Simulation summary

Q: What does DFT-r2SCAN give for non-crystalline Zr0.76Si0.24O2 (remark: a learned potential made the glass)?
A: The DC dielectric constant is 16.2.

Q: What does DFT-r2SCAN give for non-crystalline TiO2-SiO2-Ta2O5 (37 mol% SiO2 and 8.7 mol% Ta2O5, balance TiO2) (remark: a learned potential made the glass)?
A: The DC dielectric constant is 13.8.

Q: What does DFT-r2SCAN give for non-crystalline In2O3-MgO-SnO2 (37 mol% In2O3 and 21.9 mol% SnO2, balance MgO) (remark: a learned potential made the glass)?
A: The DC dielectric constant is 14.9.

Task: estimate the DFT-r2SCAN result for amorphous In64Si30Mg6 oxide (remark: a learned potential made the glass).
Answer: DC dielectric constant 11.6

Task: estimate the DFT-r2SCAN result for non-crystalline TiO2-doped Ta2O5 (16.5 mol% TiO2) (remark: a learned potential made the glass).
Answer: DC dielectric constant 20.4

Task: estimate the DFT-r2SCAN result for amorphous Si oxynitride with 74% N (remark: a learned potential made the glass).
Answer: DC dielectric constant 7.37

Task: estimate the DFT-r2SCAN result for amorphous H30Si30N21C19 at 1.930 g/cm³ (remark: a learned potential made the glass).
Answer: DC dielectric constant 5.59

Q: What does DFT-r2SCAN give for non-crystalline Se52Ge40Te8 (remark: a learned potential made the glass)?
A: The DC dielectric constant is 14.7.